The (112̄3) facet of Hg3 K2 Sn2 (space group #166) was studied in r2SCAN+rVV10, where its surface energy equals 0.3 J/m². Within r2SCAN meta-GGA, the (331) facet of Fe1 Ti1 W2 (space group #225) is found to have a surface energy of 2.7 J/m².